{"compound": "niobium arsenide (NbAs)", "space_group": "I4_1md", "system": "free-standing 0.68 nm thick (112) film, 6 atomic layers thick, inequivalent surfaces, Nb-terminated top covered by an ordered fluorine overlayer at 3.2 atoms nm⁻²", "method": "PBEsol on rescaled r²SCAN geometries", "remark": "not checked against measurements", "adsorption energy per F atom relative to ½ F2 (negative = bound, no ZPE) [eV]": -4.76}